According to LAK ΔSCF on r²SCAN geometries, an O atom (neighbours Zn at 1.98 Å (which has 4 O), Zn at 2.04 Å (4 O), In at 2.16 Å (4 O), In at 2.17 Å (5 O); 3.47 Å from the defect) at an O vacancy holding one H (charge -1; as H on metal; the missing O was bonded to 1 In, 1 Ga and 1 Zn; nearest metals Ga at 1.7 Å, Zn at 1.9 Å, Zn at 2.9 Å, In at 3.2 Å and In at 3.6 Å) in a-InGaZnO4 at a low density of 5.24 g/cm³ (remark: not checked against measurements; a learned potential made the glass; it may ionize in a larger cell; metals trap two of the electrons, and in HSE06 such forms are almost never as stable as charge +1; without the cell's charged background, about 0.2 eV higher per unit of positive charge) has an O 1s binding energy relative to the average for oxygen in the defect-free film of -1.03 eV.
According to r²SCAN ΔSCF, an O atom (neighbours Ga at 1.80 Å (which has 4 O), Ga at 1.83 Å (4 O), In at 2.22 Å (4 O); 3.0 Å from the defect) at an O vacancy (charge 0; the missing O was bonded to 1 In and 3 Ga; nearest metals In at 1.8 Å, Ga at 1.9 Å, Ga at 2.3 Å, Ga at 2.3 Å and Ga at 3.2 Å) in amorphous indium gallium oxide with an atomic In:Ga ratio of 1:2 (remark: not checked against measurements; a learned potential made the glass) has an O 1s binding energy relative to the average for oxygen in the defect-free film of 0.00 eV.
At the HSE06 ΔSCF on r²SCAN geometries level, the zirconium self-interstitial in m-ZrO2 (charge +4, atom: O with 4 Zr at 1.98 to 2.28 Å, 2.0 Å from the defect) (remark: such values missed their lab check) shows an oxygen 1s core-electron binding energy minus its value at the same site in the defect-free lattice of 1.75 eV and an O 1s binding energy minus its site-averaged value in the defect-free lattice of 1.50 eV.
At the PBEsol ΔSCF on r²SCAN+rVV10 geometries level, an O atom (bonded to C, and to Al of the surface) of intact adsorbed acetic acid on pristine AlN(10-10) (adsorbed at a surface density of 1.08 × 10¹⁴ per cm²) (remark: not checked against measurements; at best metastable, as a reacted form is lower) shows an O 1s core-level shift (CLS) from the line of O bound to C in gas-phase AcOH of -2.86 eV.
At the HSE06 ΔSCF on r²SCAN geometries level, a substitutional oxygen impurity at the sulfur site next to a substitutional phosphorus impurity at the sulfur site in molybdenite (MoS2) [P6_3/mmc] (2H polytype, at the measured lattice, charge -1, atom: O with 3 Mo at 2.06 Å, part of the defect) (remark: such values missed their lab check) shows an O 1s core-level binding energy shift relative to substitutional O on the S site in charge state 0 of -0.50 eV.
According to RPBE ΔSCF on r²SCAN+rVV10 geometries, an O atom (in C9H10O3Ru; bonded to C, and to Ru of the surface) of reacted tricarbonyl(2,3-dimethylbutadiene)ruthenium (split into C8H10O2Ru (on Ru) and CO (on Ru)) on clean Ru(0001) surface (adsorbed at a surface density of 0.99 × 10¹⁴ per cm²) (remark: not checked against measurements; other products may be lower) has a ΔEB(O 1s) with Φ of the adsorbate-free surface added, referenced to the O site bonded to C in gaseous Ru(2,3-dimethylbutadiene)(CO)3 of -3.48 eV.
At the PBEsol ΔSCF on HSE06 geometries level, an O atom (bonded to 3 Hf at 2.08 to 2.13 Å; 6.5 Å into the amorphous HfO2 from the interface) in a stack of HfO2 on Si(001) (remark: atoms' shifts narrowly missed their lab check; one small model of the interface) shows an O 1s core-level shift with respect to the mean binding energy in the a-HfO2 interior of 0.09 eV, an initial-state contribution to the O 1s core-level shift relative to the mean line inside the amorphous HfO2 of 0.10 eV and a screening contribution to the O 1s binding energy shift relative to the average in the amorphous HfO2 interior of -0.01 eV.
According to PBEsol ΔSCF on r²SCAN geometries, N on Ge's site next to interstitial O in diamond-cubic Ge [Fd-3m] (at the measured lattice, charge +1, atom: O with 2 Ge at 1.76 to 1.82 Å, part of the defect) (remark: such values missed their lab check; one k-point can split like atoms by about 0.3 eV; less sure, as charge may have moved towards the hole) has an O 1s XPS chemical shift vs. interstitial O (q = 0) of 0.42 eV.
At the PBEsol ΔSCF on r²SCAN+rVV10 geometries level, an O atom (in ClH3MoO3; bonded to H and Mo; accepting an H bond from O; one of 2 alike) of the adsorbed product of the step O-MoCl2(OH)2* + H2O → O-MoCl(OH)3* + HCl (earlier: MoCl5 binds at O-H and loses Cl as HCl, then H2O replaces the grafted group's Cl with OH, releasing HCl (twice)) on α-cristobalite SiO2(101) surface with 4.9 single silanol groups per nm² (adsorbed at a surface density of 0.61 × 10¹⁴ per cm²) (remark: not checked against measurements; the product may have lower forms) shows an O 1s binding energy shift relative to O bonded to 2 H in gas-phase H2O of -2.53 eV.
According to PBEsol ΔSCF on r²SCAN+rVV10 geometries, an O atom (in OH; bonded to H, and to 2 W of the surface) of reacted MeSO3H (split into CH3O2S (on W) and OH (on W)) on bare W(110) (coverage 0.88 per nm²) (remark: not checked against measurements; other products may be lower) has a core-level O 1s binding-energy shift (relative to O bonded to H and S in gaseous MeSO3H, after adding the adsorbate-free surface's work function) of -3.69 eV.
At the PBEsol ΔSCF on r²SCAN+rVV10 geometries level, an O atom (in MoO2; bonded to Mo) of the adsorbed product of the step MoO2Cl* → MoO2* + Cl* (earlier: MoO2Cl2 dissociates at its bond to Cl) on clean (101)-oriented anatase-type TiO2 surface (adsorbed at a surface density of 0.86 × 10¹⁴ per cm²) (remark: not checked against measurements; the product may have lower forms) shows an O 1s core-level shift (CLS) from the line of O bound to Mo in gas-phase MoO2Cl2 of -2.36 eV.
At the HSE06 ΔSCF level, an O atom (bonded to 1 Si at 1.60 Å and 1 In at 2.07 Å with an angle of 131°; 5.4 Å from the defect's centre; 0.1 Å into the amorphous InGaZnO4 from the interface) at an O vacancy with added N (charge -1; 0.9 Å into the amorphous InGaZnO4 from the interface) in a stack of a-SiO2-coated a-InGaZnO4 (remark: atoms' shifts narrowly missed their lab check; one small model of the interface) shows an O 1s core-level shift (CLS) referenced to the same atom in the defect-free cell of -0.27 eV.
According to PBEsol ΔSCF on HSE06 geometries, an O atom (bonded to 2 Zr at 2.01 to 2.20 Å and 1 Hf at 2.11 Å; 3.0 Å from the defect's centre; 1.8 Å into the orthorhombic Hf0.5Zr0.5O2 from the interface) at an O vacancy (charge -1; spin moment 1 μB; 0.3 Å into the orthorhombic Hf0.5Zr0.5O2 from the interface) in a stack of o-Hf0.5Zr0.5O2(100)/a-SiO2 heterostructure (remark: atoms' shifts narrowly missed their lab check; one small model of the interface; the alloy is an ordered stand-in; the mean of any spin-split line) has an O 1s core-level shift (CLS) referenced to the same atom in the defect-free cell of -0.19 eV.
At the PBEsol ΔSCF on r²SCAN+rVV10 geometries level, an O atom (bonded to H and C, and to Al of the surface) of intact adsorbed EtOH on amorphous Al2O3 with 7.2 F per nm² (coverage 0.90 per nm²) (remark: not checked against measurements; one small patch, and a learned potential made the glass; the surface is metastable, as it has a lower form) shows a core-level O 1s binding-energy shift (relative to O bonded to H and C in gaseous EtOH) of 2.21 eV.
At the PBEsol ΔSCF on HSE06 geometries level, an O atom (bonded to 2 Si at 1.62 to 1.72 Å with an angle of 151°; 1.7 Å from the defect's centre; 0.2 Å into the amorphous SiO2 from the Si/SiO2 interface at the channel's upper face) at a Si dangling bond (backed by two Si and one O) (charge -1; at the Si/SiO2 interface at the channel's upper face) in a stack of HfO2 on Si(001) with a nitrided SiO2 interfacial layer (remark: atoms' shifts narrowly missed their lab check; one small model of the interface) shows an O 1s core-level shift (CLS) referenced to the same atom in the defect-free cell of -0.90 eV, an initial-state contribution to the O 1s core-level shift relative to the same atom without the defect of -0.70 eV and a core-hole screening contribution to the O 1s shift with respect to the same atom in the absence of the defect of -0.20 eV.
At the LAK ΔSCF on r²SCAN geometries level, an O atom (neighbours Ga at 1.91 Å (which has 5 O), In at 2.04 Å (5 O), In at 2.19 Å (6 O); 3.23 Å from the defect) at an O vacancy holding one H (charge -1; as H on metal; the missing O was bonded to 3 In; nearest metals In at 2.1 Å, In at 2.1 Å, In at 2.2 Å, Ga at 3.3 Å and In at 3.3 Å) in a-In–Ga–Zn–O with cation ratio In:Ga:Zn = 2:1:2 (remark: not checked against measurements; a learned potential made the glass; metals trap two of the electrons, and in HSE06 such forms are almost never as stable as charge +1; without the cell's charged background, about 0.2 eV higher per unit of positive charge) shows an O 1s binding energy relative to the average for oxygen in the defect-free film of -0.94 eV.
According to r²SCAN ΔSCF, F on O's site next to a vacancy of La in hexagonal La2O3 [P-3m1] (charge -2, on the O site with 4 La at 2.37 to 2.45 Å, atom: O with 3 La at 2.28 to 2.32 Å, 2.5 Å from the defect) (remark: such values missed their lab check) has an oxygen 1s core-electron binding energy minus its value at the same site in the defect-free lattice of -0.59 eV, an O 1s binding energy minus its site-averaged value in the defect-free lattice of -0.46 eV, an initial-state contribution to the O 1s core-level shift relative to the same site in the perfect crystal of -0.56 eV and a core-hole screening component of the oxygen 1s XPS chemical shift vs. the same crystallographic site in the defect-free crystal of -0.03 eV.
According to RPBE ΔSCF on r²SCAN+rVV10 geometries, an O atom (bonded to C and Al, and to Ir of the surface) of intact adsorbed AlMe2(OiPr) on (2×2) phase of fcc-site O on Ir(111) at 1/4 ML coverage (adsorbed at a surface density of 0.98 × 10¹⁴ per cm²) (remark: not checked against measurements; at best metastable, as a reacted form is lower) has a core-level O 1s binding-energy shift (relative to O bonded to C and Al in gaseous AlMe2(OiPr), after adding the adsorbate-free surface's work function) of -0.60 eV.
According to HSE06 ΔSCF on r²SCAN geometries, an O atom (neighbours Ga at 1.89 Å (which has 4 O), Ga at 1.93 Å (4 O), In at 2.17 Å (5 O), In at 2.56 Å (5 O); 1.69 Å from the defect) at an O vacancy (charge +2; the missing O was bonded to 3 In and 1 Ga; nearest metals In at 2.1 Å, Ga at 2.1 Å, In at 2.4 Å, In at 2.7 Å and Ga at 3.1 Å) in amorphous indium gallium oxide with an atomic In:Ga ratio of 2:1 (remark: not checked against measurements; a learned potential made the glass; without the cell's charged background, about 0.2 eV higher per unit of positive charge) has an O 1s binding energy relative to the average for oxygen in the defect-free film of 1.31 eV.
According to HSE06 ΔSCF on r²SCAN geometries, an O atom (neighbours Ga at 1.85 Å (which has 4 O), In at 2.09 Å (4 O), In at 2.11 Å (3 O); 3.23 Å from the defect) at an O vacancy holding one H (charge -1; as H on metal; the missing O was bonded to 3 In; nearest metals In at 2.1 Å, In at 2.1 Å, In at 3.1 Å, In at 3.6 Å and Ga at 3.7 Å) in a-In–Ga–Zn–O with cation ratio In:Ga:Zn = 10:1:1 (remark: not checked against measurements; a learned potential made the glass; it may ionize in a larger cell; metals trap two of the electrons, and in HSE06 such forms are almost never as stable as charge +1; includes a lasting rearrangement of the glass; without the cell's charged background, about 0.2 eV higher per unit of positive charge) has an O 1s binding energy relative to the average for oxygen in the defect-free film of 0.15 eV.
At the LAK ΔSCF on r²SCAN geometries level, an O atom (neighbours Ga at 1.83 Å (which has 4 O), Zn at 2.05 Å (5 O), Zn at 2.06 Å (4 O), In at 2.20 Å (6 O); 3.7 Å from the defect) at an O vacancy holding one H (charge +1; as H on metal; the missing O was bonded to 2 In, 1 Ga and 1 Zn; nearest metals In at 1.8 Å, Zn at 2.2 Å, Ga at 2.2 Å, In at 2.5 Å and Zn at 3.4 Å) in a-In–Ga–Zn–O with cation ratio In:Ga:Zn = 1:3:6 (remark: not checked against measurements; a learned potential made the glass; includes a lasting rearrangement of the glass; without the cell's charged background, about 0.2 eV higher per unit of positive charge) shows an O 1s binding energy relative to the average for oxygen in the defect-free film of 0.15 eV.
At the r²SCAN ΔSCF level, an O atom (bonded to 2 Hf at 2.09 to 2.31 Å, 1 Ti at 2.19 Å and 1 La at 2.34 Å; bonded to the added La; 2.1 Å into the amorphous HfO2 from the electrode's outer plane) at La on Hf's site (2.9 Å into the amorphous HfO2 from the electrode's outer plane) in a stack of amorphous HfO2 and amorphous SiO2 between TiN(001) electrodes with 1.7 more O per nm² (remark: atoms' shifts narrowly missed their lab check; one small model of the interface; includes a wider rearrangement of the stack; the shift's zero is unsure by a few tenths of an eV) shows a ΔEB(O 1s) relative to the mean EB 3 to 5.5 Å from the metal in amorphous HfO2 without the defect of -0.75 eV.
At the HSE06 ΔSCF level, an O atom (bonded to 2 Al at 1.73 to 1.83 Å with an angle of 131°; 4.6 Å from the defect's centre; 2.7 Å into the amorphous Al2O3 from the interface) at an As vacancy (charge +3; 1.9 Å into the In0.5Ga0.5As from the interface) in a stack of cation-terminated In0.5Ga0.5As(001)/Al2O3 heterostructure (remark: atoms' shifts narrowly missed their lab check; one small model of the interface; the alloy is an ordered stand-in; includes a wider rearrangement of the stack; a bond of the stack has broken; not converged with the cell's size) shows an O 1s core-level shift (CLS) referenced to the same atom in the defect-free cell of 0.67 eV.
At the PBEsol ΔSCF on HSE06 geometries level, an O atom (bonded to 2 Si at 1.60 to 1.64 Å with an angle of 143°; 3.0 Å from the defect's centre; 1.7 Å into the amorphous SiO2 from the interface at the C face (000-1) of 4H-SiC) at interstitial H (charge +1; at the interface at the C face (000-1) of 4H-SiC) in a stack of 4H-SiC slab with SiO2-covered polar surfaces (remark: atoms' shifts narrowly missed their lab check; one small model of the interface) shows an O 1s core-level shift (CLS) referenced to the same atom in the defect-free cell of 0.78 eV, an initial-state contribution to the O 1s core-level shift relative to the same atom without the defect of 0.78 eV and a core-hole screening contribution to the O 1s shift with respect to the same atom in the absence of the defect of 0.00 eV.
At the PBEsol ΔSCF on r²SCAN+rVV10 geometries level, an O atom (in HMoO3; bonded to Mo, and to Hf of the surface; one of 2 alike) of the adsorbed product of the step O-MoO2Cl* + H2O → O-MoO2(OH)* + HCl (earlier: MoO2Cl2 binds at O-H and loses Cl as HCl) on hydroxylated (-111) surface of monoclinic HfO2 with 2.3 terminal and 2.3 bridging OH groups per nm² (adsorbed at a surface density of 0.76 × 10¹⁴ per cm²) (remark: not checked against measurements; the product may have lower forms) shows an O 1s core-level shift (CLS) from the line of O bound to Mo in gas-phase MoO2Cl2 of -2.51 eV.
According to PBEsol ΔSCF on r²SCAN geometries, a substitutional carbon impurity at the oxygen site in bixbyite In2O3 (charge +2, atom: O with 1 C at 1.28 Å and 2 In at 2.34 to 2.39 Å, 1.3 Å from the defect) (remark: such values missed their lab check; less sure, as charge may have moved towards the hole) has an O 1s core-level binding energy shift from the defect-free crystal of 3.31 eV.
According to LAK ΔSCF on r²SCAN geometries, an O atom (of a hydroxyl; neighbours Ga at 1.94 Å (which has 5 O); H at 0.971 Å; 0.97 Å from the defect) at interstitial H (charge -1; as a hydroxyl; nearest metals Ga at 2.6 Å, Ga at 2.6 Å, Ga at 2.8 Å, Ga at 2.9 Å and Ga at 3.1 Å) in amorphous Ga2O3 (a-Ga2O3) (remark: a learned potential made the glass; metals trap two of the electrons, and in HSE06 such forms are almost never as stable as charge +1; includes a lasting rearrangement of the glass; without the cell's charged background, about 0.2 eV higher per unit of positive charge) has an O 1s binding energy relative to the average for oxygen in the defect-free film of 0.52 eV.
According to PBEsol ΔSCF on HSE06 geometries, an O atom (bonded to 3 Al at 1.75 to 1.87 Å; 3.0 Å from the defect's centre; 3.4 Å into the amorphous Al2O3 from the interface) at an O vacancy (charge +2; 5.4 Å into the amorphous Al2O3 from the interface) in a stack of amorphous Al2O3 on β-Ga2O3(-201) (remark: atoms' shifts narrowly missed their lab check; one small model of the interface; the glass has partly ordered; includes a wider rearrangement of the stack; atoms move off their sites; includes this model's interface dipole) has a core-level O 1s binding-energy shift (relative to the mean line inside the β-Ga2O3 without the defect) of 0.94 eV, an initial-state part of the O 1s shift (relative to the mean line inside the β-Ga2O3 without the defect) of -0.15 eV and a final-state (screening) part of the O 1s shift (relative to the mean line inside the β-Ga2O3 without the defect) of 1.09 eV.
At the LAK ΔSCF on r²SCAN geometries level, an O atom (neighbours Zn at 2.04 Å (which has 4 O), In at 2.16 Å (5 O), In at 2.25 Å (5 O), In at 2.27 Å (6 O); 2.88 Å from the defect) at an O vacancy (charge 0; the missing O was bonded to 2 In and 2 Ga; nearest metals Ga at 1.5 Å, Ga at 1.9 Å, In at 2.4 Å, In at 2.5 Å and Zn at 3.5 Å) in a-In–Ga–Zn–O with cation ratio In:Ga:Zn = 4:2:3 (remark: not checked against measurements; a learned potential made the glass; it may ionize in a larger cell) shows an O 1s binding energy relative to the average for oxygen in the defect-free film of -0.13 eV.
At the HSE06 ΔSCF level, an O atom (bonded to 2 Si at 1.61 to 1.67 Å with an angle of 134°; 3.0 Å from the defect's centre; 1.4 Å into the amorphous SiO2 from the interface) at a Si dangling bond (backed by two Si and one Ge, a centre of the Pb family) with B in place of the Si (charge -1; spin moment 1 μB; 1.1 Å into the Si0.5Ge0.5 from the interface) in a stack of SiO2 on Si0.5Ge0.5(001) biaxially strained to the Si lattice constant (remark: atoms' shifts narrowly missed their lab check; one small model of the interface; the alloy is an ordered stand-in; the mean of any spin-split line) shows an O 1s core-level shift (CLS) referenced to the same atom in the defect-free cell of -0.58 eV.
According to HSE06 ΔSCF on r²SCAN geometries, an oxygen vacancy next to an oxygen vacancy in wurtzite BeO (charge 0, atom: O with 4 Be at 1.64 to 1.66 Å, 2.7 Å from the defect) (remark: such values missed their lab check) has an O 1s core-level binding energy shift from the defect-free crystal of -0.13 eV.
According to r²SCAN ΔSCF on r²SCAN+rVV10 geometries, an O atom (in CHO2; bonded to C, and to Si of the surface) of reacted HCOOH (split into CHO2 (on Si) and H (on Si)) on bare Si(100) p(2×2) surface with tilted dimers (adsorbed at a surface density of 0.85 × 10¹⁴ per cm²) (remark: not checked against measurements; other products may be lower) has an O 1s core-level shift (CLS) from the line of O bound to C in gas-phase HCOOH of -1.16 eV, an initial-state component of the O 1s binding energy shift with respect to O bound to C in gaseous HCOOH of 1.49 eV and an electronic relaxation part of the oxygen 1s XPS shift, referenced to O attached to C in HCOOH vapour of -2.65 eV.